Q: What does PET-OMAD-S+D3(BJ) (machine-learned potential) give for a 2D sheet of 3R-moly disulfide (2 layers)?
A: The energy of cleavage is 0.92 J/m².

Q: What does DFT (PBEsol) give for As substituting for Se in a sheet of VSe2 (4.17% As) (remark: doubtful)?
A: The E_vac − EF is 5.08 eV.

Q: What does r2SCAN+D3(BJ) give for the neutral Li interstitial in wurtzite gallium monoarsenide (36-atom cell, Ga-rich) (remark: doubtful: it includes the strain energy of another functional's geometry)?
A: The formation enthalpy is 0.50 eV.

Task: estimate the DFT (PBEsol) result for Al4HfZrC5 [R3m].
Answer: formation energy per atom -0.43 eV atom⁻¹